DFT results

Compound; System; Method; Remark; Result
t-HfO2 (001) slab in vacuum (P42/nmc, 4 cation layers); indexed on a 3.6 × 3.6 × 5.2 Å cell, with 2 × (O replaced by 2 F) on each face per 25 Å² cell; r2SCAN+rVV10; "not checked against measurements; the film left that phase as it relaxed, and what it became depends on the search; the k-mesh can miss a band edge"; "ionisation energy (mean of both faces) 8.61 eV; electron affinity (mean of both faces) 3.29 eV; calculated band gap (counting any surface states) 5.32 eV"
a free-standing (001) film of 8 cation layers cut from tetragonal (P42/nmc) ZrO2; indexed on a 3.6 × 3.6 × 5.2 Å cell, bare; HSE06 on r2SCAN+rVV10 geometries; "not checked against measurements; the k-mesh can miss a band edge"; "ionisation energy (mean of both faces) 8.33 eV; electron affinity (mean of both faces) 3.32 eV; calculated band gap (counting any surface states) 5.01 eV"
substrate-free Hf0.5Zr0.5O2 film 6 cation layers thick, cut parallel to the (001) plane of the non-polar Pbcn crystal; indexed on a 5.0 × 5.7 × 5.2 Å cell, Hf and Zr in alternate planes, with 2 H2O taken up on each face per 28 Å² cell; one-shot HSE06 on r2SCAN+rVV10 orbitals and geometries; "this method missed its lab check; sensitive to the arrangement of H; the k-mesh can miss a band edge"; ionisation energy (from the bulk band edge, mean of both faces) 7.78 eV
substrate-free HfO2 film 6 cation layers thick, cut parallel to the (-111) plane of the monoclinic P21/c crystal; bare, doped with 2 La for Hf and 1 O vacancy per 44 Å² cell, dopants in the middle layers; one-shot HSE06 on r2SCAN+rVV10 orbitals and geometries; "not checked against measurements; the k-mesh can miss a band edge"; "ionisation energy (face with the higher vacuum level) 7.61 eV; ionisation energy (face with the lower vacuum level) 7.26 eV; electron affinity (face with the higher vacuum level) 3.15 eV; electron affinity (face with the lower vacuum level) 2.80 eV; calculated band gap (counting any surface states) 4.46 eV"